Simulation summary

1. tetragonal NbAs(101)/orthorhombic YF3(010): r²SCAN+rVV10 with HSE06 band edges (remark: this method failed a lab check: a barrier's change between two metals on one substrate) n-type SBH 3.45 eV, p-type SBH 6.86 eV
2. Fm-3m Cu(100) on Pm-3m PbTiO3(100): r²SCAN+rVV10 with HSE06 band edges (remark: this method failed a lab check: a barrier's change between two metals on one substrate) n-type SBH 0.237 eV, p-type SBH 2.47 eV
3. P-31m Ta2N(11-2-1) on F-43m CdS(110): r²SCAN+rVV10 with HSE06 band edges (remark: this method failed a lab check: a barrier's change between two metals on one substrate) n-type SBH -0.108 eV, p-type SBH 2.22 eV
4. cubic TiRu(110)/monoclinic SrBi2O4(100): r²SCAN+rVV10 with HSE06 band edges (remark: this method failed a lab check: a barrier's change between two metals on one substrate) n-type SBH 0.187 eV, p-type SBH 3.35 eV
5. bcc Li(100)/tetragonal ZnSiAs2(100): r²SCAN+rVV10 with HSE06 band edges (remark: this method failed a lab check: a barrier's change between two metals on one substrate) n-type SBH 0.614 eV, p-type SBH 1.08 eV
6. P63/mmc Ti2AlN(0001) on I-4 BPO4(100): r²SCAN+rVV10 with HSE06 band edges (remark: this method failed a lab check: a barrier's change between two metals on one substrate) n-type SBH 3.51 eV, p-type SBH 6.13 eV
7. Pm-3m Ti3InN(100) on Fm-3m GeTe(100): r²SCAN+rVV10 with HSE06 band edges (remark: this method failed a lab check: a barrier's change between two metals on one substrate) n-type SBH 0.442 eV, p-type SBH -0.160 eV
8. hexagonal YGa2(0001)/ferroelectric orthorhombic HfO2(100): r²SCAN+rVV10 with HSE06 band edges (remark: this method failed a lab check: a barrier's change between two metals on one substrate) n-type SBH 1.12 eV, p-type SBH 4.92 eV
9. Ta(100)/InSe monolayer contact: r²SCAN+rVV10 with HSE06 band edges (remark: the sheet didn't stay whole; this method failed a lab check: a barrier's change between two contacts, against spectra) n-type SBH 0.869 eV, p-type SBH 1.54 eV
10. Pb(111) on ZrO2(100) (polar orthorhombic hafnia structure): r²SCAN+rVV10 with HSE06 band edges n-type SBH 1.23 eV
11. A15 Nb3Au(110)/cubic AlSb(110): r²SCAN+rVV10 with HSE06 band edges (remark: this method failed a lab check: a barrier's change between two metals on one substrate) n-type SBH 1.25 eV, p-type SBH 0.306 eV
12. I4/mcm Ta5Ge3(110) on R-3c GaF3(01-12): r²SCAN+rVV10 with HSE06 band edges (remark: this method failed a lab check: a barrier's change between two metals on one substrate) n-type SBH 0.525 eV, p-type SBH 7.24 eV